Computed values

Calculations on Fr2KScI6 (Fm-3m) with r²SCAN+rVV10 yield a m*_DOS (electrons) of 6.8 m_0, an effective density of states for electrons at T = 300 K of 4.5e+20 cm^-3, an energy separation between the two lowest conduction bands of 0.00 eV, an effective hole mass of 1.5 m_0, a m*_DOS,h of 5.9 m_0 and an effective valence band density of states (300 K) of 3.6e+20 cm^-3.
With r²SCAN+rVV10, we obtain for La3CuGeSe7 (P6_3) a m*_DOS (electrons) of 1.1 m_0, an effective density of states for electrons at T = 300 K of 2.7e+19 cm^-3, an energy separation between the two lowest conduction bands of 0.35 eV, an effective hole mass of 1.4 m_0, a m*_DOS,h of 2.1 m_0 and an effective valence band density of states (300 K) of 7.6e+19 cm^-3.
Calculations on Cs3W2Cl9 (P63/mmc) with r²SCAN+U+rVV10 yield a m*_DOS (electrons) of 7.8 m_0, an effective density of states for electrons at T = 300 K of 5.5e+20 cm^-3, a ΔE to next CB (same spin) of 0.00 eV, an effective hole mass of 5.6 m_0, a m*_DOS,h of 7.7 m_0 and an effective valence band density of states (300 K) of 5.4e+20 cm^-3.
With r2SCAN meta-GGA, we obtain for CsSr4(BO3)3 (Ama2) a m*_DOS (electrons) of 2.9 m_0, an effective density of states for electrons at T = 300 K of 1.2e+20 cm^-3, an energy separation between the two lowest conduction bands of 0.11 eV, an effective hole mass of 8.9 m_0, a m*_DOS,h of 8.5 m_0 and an effective valence band density of states (300 K) of 6.2e+20 cm^-3.